DFT results

Q: What does transition-state theory on ωB97M-V//r2SCAN+rVV10 give for the reaction O-H* + HfCpCl3 → O-Hf(C5H5)Cl2* + HCl (HfCpCl3 = trichloro(cyclopentadienyl)hafnium) at a full inhibitor layer of bis(dimethylamino)dimethylsilane (bound by SiMe2(NMe2)2 + H* → SiC4H12N* + C2H7N; 2.1 per nm²) on amorphous SiO2 with 4.1 OH/nm² (1.45 nm² periodic slab, gas held at 10 Pa) (remark: not checked against measurements; one patch of a glass that a learned potential made; the slab has a lower form; with estimated vibrations)?
A: The activation energy for reaction out of the adsorbed state from the Arrhenius equation at 250 °C is 0.91 eV, the log10 of the rate constant from the adsorbed state in s⁻¹ at 250 °C is 2.5, the common logarithm of the rate coefficient for the reverse process (per second) at 250 °C is 10.5 and the log10 of the probability of reaction per gas-surface collision at 250 °C is -8.0.